DFT results

Q: What does HSE06 give for substitutional Mn on the Ni site (Mn_Ni) in BaNiO2 in Cmcm, No. 63?
A: The transition level above valence band (+1/0) is 1.13 eV, the transition level below conduction band (+1/0) is 1.55 eV, the transition level above valence band (0/-1) is 1.91 eV and the transition level below conduction band (0/-1) is 0.77 eV.

Task: estimate the HSE06 result for substitutional N on the O site (N_O) in hexagonal perovskite Ba3MgSb2O9 (6h position, fractional coordinates 0.52, 0.04, 0.25).
Answer: transition level above valence band (+1/0) 0.86 eV, transition level below conduction band (+1/0) 3.96 eV, transition level above valence band (0/-1) 2.03 eV and transition level below conduction band (0/-1) 2.79 eV